First-principles data

Crystal & System & Method & Remark & Result \\
\hline
mono-H-terminated Si(100)-(2×1) (one H bonded to each dimer atom) & etch step (*Ge)2(*GeH)SiF + HF(g) → (*Ge)2SiF2 + *GeH2 (HF breaking the Si-Ge dimer bond; Ge in place of three of the site's Si neighbours), lateral cell area of 1.18 nm² & r²SCAN+rVV10 & - & Si-F distance at the transition state (a bond that the reaction forms) 2.05 Å; Ge-H distance at the transition state (a bond that the reaction forms) 2.07 Å; F-H distance at the transition state (a bond that the reaction breaks) 1.00 Å; Si-Ge distance at the transition state (a bond that the reaction breaks) 2.96 Å; lower bound on the transition state's imaginary frequency 273 cm-1 \\
amorphous SiO2 with 4.1 OH per nm² & etch step (*O)3SiF + CH2F2(g) → (*O)2SiF2 + *OCH2F (CH2F2 breaking the Si-O back bond), at the Si that starts bonded to F at 1.58, O at 1.60, O at 1.61 and O at 1.63 Å, whose 1.63 Å bond breaks, 1.45 nm² cell & r²SCAN+rVV10 & one patch of a glass that a learned potential made; one site of one small amorphous model; the reference surface relaxed to a lower form; the surface is metastable, as it has a lower form & Si-F distance at the transition state (a bond that the reaction forms) 1.71 Å; O-C distance at the transition state (a bond that the reaction forms) 2.30 Å; F-C distance at the transition state (a bond that the reaction breaks) 2.40 Å; Si-O distance at the transition state (a bond that the reaction breaks) 1.73 Å; lower bound on the transition state's imaginary frequency 239 cm-1 \\